First-principles data

Q: What does r2SCAN+rVV10 give for Ru2Si(100) on a CaZn2As2(0001) substrate (remark: this method failed a lab check: work of separation)?
A: The work of separation is 2.90 J/m².

Task: estimate the r2SCAN+rVV10 result for Pt(110) on a Mo2C(101) substrate.
Answer: work of separation 5.31 J/m², shortest distance across 2.10 Å and contact potential 1.43 eV

Task: estimate the r2SCAN+rVV10 result for cubic CdSe(100) on a Cu2CdSiTe4(001) substrate.
Answer: work of separation 0.861 J/m², shortest distance across 2.40 Å and interface dipole 0.547 eV

Task: estimate the r2SCAN+rVV10 result for Y3Ge5(011) on a cubic C(100) substrate.
Answer: shortest distance across 1.97 Å and interface dipole -1.90 eV

Q: What does r2SCAN with HSE06 band edges give for the Sc5Si3/Ge(111) interface?
A: The electron barrier is 0.321 eV and the hole barrier is 0.332 eV.

Task: estimate the r2SCAN+rVV10 result for ScNi2(100) on a GaPO4(10-12) substrate, coincidence cell 3 (remark: this method failed a lab check: work of separation).
Answer: work of separation 3.17 J/m²

Q: What does r2SCAN+rVV10 give for Er(0001) on a Ba4Ta2O9(0001) substrate?
A: The shortest distance across is 2.19 Å.

Task: estimate the r2SCAN+rVV10 with HSE06 band edges result for the Te2O5(100)/Sn2S3(001) interface.
Answer: valence offset (film less substrate) -2.04 eV and conduction offset (film less substrate) 0.0680 eV